DFT results

compound, system, theory, remark, "Ru 3d5/2 binding energy (referenced to the Fermi level, calibrated to one measured line) [eV]", binding energy offset of the ruthenium 3d5/2 photoemission peak from the substrate's own peak [eV], initial-state contribution to the substrate-referenced ruthenium 3d5/2 binding-energy shift [eV], core-hole screening contribution to the Ru 3d5/2 BE shift relative to the substrate signal [eV]
bare Ru(0001) surface, "surface Ru atom (bonded to 9 Ru, and to Cl and Hf of the adsorbate; level with the adsorbate-free surface's top heavy atom) beside reacted HfCp2Cl2 (split into C10H10ClHf (on Ru) and Cl (on Ru)), adsorbed at an areal density of 0.99/nm²", r2SCAN ΔSCF on r2SCAN+rVV10 geometries, "its lab check passed, but had no case like this; other products may be lower", 279.74, -0.25, -0.20, -0.05